r2SCAN with HSE06 band edges run on calcium metagermanate perovskite (Pnma, #62), La_Ca defect, growth conditions most conducive to defect formation finished: E_form at the VBM (q = +1) = -2.81 eV, E_form at the VBM (q = 0) = 1.05 eV
r2SCAN with HSE06 band edges run on Ta2Ni3S8 (Pbam), Tm on Ni's site, site 4g at 0.15 0.27 0, in the growth that favours it most (remark: further charges may be stable) finished: E_form at the VBM (q = +1) = 1.48 eV, E_form at the VBM (q = 0) = 2.55 eV, E_form at the VBM (q = -1) = 3.90 eV